Computed values

crystal & space group & system & theory & result \\
\hline
monoclinic ReTa4Te10 & Cm & - & r2SCAN & density of states within about 0.4 eV of the Fermi level 0.466 states/eV per atom \\
trigonal Ga2MnNi3 & P-3m1 & parallel spin configuration & r2SCAN & density of states within about 0.4 eV of the Fermi level 0.561 states/eV per atom; spin polarisation near the Fermi level -25.34 %; largest spin moment on one atom 3.787 μB \\
orthorhombic C6CrSi4Zr & Pmm2 & -3% [001] uniaxial strain & LDA & density of states within about 0.4 eV of the Fermi level 0.251 states/eV per atom; spin polarisation near the Fermi level 13.39 %; largest spin moment on one atom 0.980 μB \\
tetragonal La2SbSe & P4/mmm & - & PBEsol & density of states within about 0.4 eV of the Fermi level 0.437 states/eV per atom \\
AgCu2O4 & Imma & - & PBEsol & density of states within about 0.4 eV of the Fermi level 0.465 states/eV per atom; energy relative to the P-1 order with 67% unlike pairs 45.90 meV/atom \\
tetragonal triiron boride (Fe3B) & I-42m & -2.4% (100) biaxial strain & r2SCAN & density of states within about 0.4 eV of the Fermi level 0.555 states/eV per atom; spin polarisation near the Fermi level -26.15 %; largest spin moment on one atom 2.373 μB \\
rhombohedral Ag3Sc3Te8V & R-3m & - & HISS & density of states within about 0.4 eV of the Fermi level 0.343 states/eV per atom; spin polarisation near the Fermi level 17.46 %; largest spin moment on one atom 2.752 μB \\
rhombohedral Ag8In3Sn & R3m & +3% uniaxial deformation along [0001], cell otherwise fixed & r2SCAN & density of states within about 0.4 eV of the Fermi level 0.342 states/eV per atom; energy relative to the unstrained cell 5.641 meV/atom; uniaxial stress, positive in tension 2.988 GPa \\
orthorhombic ordered Ta0.25Nb0.75Pt2 & Immm & - & r2SCAN & density of states within about 0.4 eV of the Fermi level 0.407 states/eV per atom \\
monoclinic B4In2PSb5 & Cm & - & PBEsol & density of states within about 0.4 eV of the Fermi level 0.203 states/eV per atom \\
tetragonal Mg8RhU2 & P4/mmm & - & PBEsol & density of states within about 0.4 eV of the Fermi level 1.856 states/eV per atom; spin polarisation near the Fermi level 58.29 %; largest spin moment on one atom 2.584 μB \\
MoTe2 & P21/m & at 2 GPa & r2SCAN+D3(BJ) & density of states within about 0.4 eV of the Fermi level 0.337 states/eV per atom \\
trigonal AgBi2HgSr2 & P3m1 & under biaxial strain of +1.5% in the (0001) plane, other dimensions fixed & HSE06 & density of states within about 0.4 eV of the Fermi level 0.192 states/eV per atom \\
spinel CuRh2Se4 & - & -1.5% (100) biaxial strain & r2SCAN & density of states within about 0.4 eV of the Fermi level 0.438 states/eV per atom; energy relative to the unstrained cell 3.364 meV/atom; mean in-plane stress, positive in tension -1.857 GPa \\
orthorhombic titanium(IV) selenide (TiSe2) & Pnma & - & r2SCAN+rVV10 & density of states within about 0.4 eV of the Fermi level 0.245 states/eV per atom; energy relative to the R-3m structure 60.76 meV/atom \\
orthorhombic PSiTe2Y4 & Imma & - & r2SCAN & density of states within about 0.4 eV of the Fermi level 0.260 states/eV per atom; shear modulus (Hill average) 46.60 GPa; Young's modulus (Hill average) 114.7 GPa; Poisson's ratio (Hill average) 0.231; longitudinal speed of sound in a polycrystal 5.066 km/s; transverse speed of sound in a polycrystal 2.998 km/s \\
Nb4Ru4CN3 & I4mm & - & rev-vdW-DF2 & density of states within about 0.4 eV of the Fermi level 0.686 states/eV per atom \\
monoclinic AsSSc4SeTe & P2/m & - & r2SCAN & density of states within about 0.4 eV of the Fermi level 0.466 states/eV per atom \\
hexagonal Ga2Ni3Sc & P6_3/mmc & -3% [0001] uniaxial strain & HISS+SOC & density of states within about 0.4 eV of the Fermi level 0.301 states/eV per atom \\
TaW3Se8 & P-6m2 & -1.6% biaxial strain in the (0001) plane & GFN1-xTB (tight binding) & density of states within about 0.4 eV of the Fermi level 0.367 states/eV per atom; energy relative to the unstrained cell 5.991 meV/atom; mean in-plane stress, positive in tension -3.054 GPa \\
monoclinic Ni3P4PdTi2Zr & Pm & under biaxial strain of +3% in the (001) plane, other dimensions fixed & r2SCAN & density of states within about 0.4 eV of the Fermi level 0.423 states/eV per atom; mean in-plane stress, positive in tension 9.325 GPa \\
orthorhombic Co2Fe3NiPt6 & Amm2 & at 4.5 GPa & OFR2 & density of states within about 0.4 eV of the Fermi level 0.872 states/eV per atom; spin polarisation near the Fermi level -41.51 %; largest spin moment on one atom 3.031 μB \\
hexagonal O2Sc3Sn & P6_3/mmc & - & TM & density of states within about 0.4 eV of the Fermi level 0.473 states/eV per atom \\
monoclinic ordered PtCoSi0.75Ge0.25 & Pm & - & N12 & density of states within about 0.4 eV of the Fermi level 0.689 states/eV per atom; spin polarisation near the Fermi level -30.27 %; largest spin moment on one atom 0.857 μB \\